Computed values

The (110) surface of TiVGe4 in F222 (8.5 Å film) was studied in PBEsol, where its avg. NN distance rNN equals 2.522 Å, its distance between the top and bottom atomic planes of the slab equals 7.644 Å and its shortest nearest-neighbor distance equals 2.482 Å.